DFT-PBE gives an As_Te center in HgZnSeTe (Pmm2) (1 in 8) a lattice constant b of 4.360 Å, a mean distance from the doped site to its 4 nearest neighbours of 2.518 Å and a change in volume per atom of -1.808 %. DFT-PBEsol predicts that the (001) TaSb2 surface (C2/m) (21.4 Å film) has a work function of 4.75 eV. HSE06@PBE gives the (001) γ-LiAlO2 surface (9.4 Å film) an electron affinity of 2.15 eV. SevenNet-l3i5 (machine-learned potential) gives FeNi3B2 (Fmm2) a volume of 8.7 Å³/atom.